Computed values

Calculations on CH2CHCH2 adsorbed on Mo(111) with rev-vdW-DF2 yield a d_min(C–Mo), adsorbate C to surface Mo of 2.19 Å, a longest C-H bond length in the adsorbate of 1.12 Å and a longest carbon-carbon bond length in the adsorbate of 1.47 Å.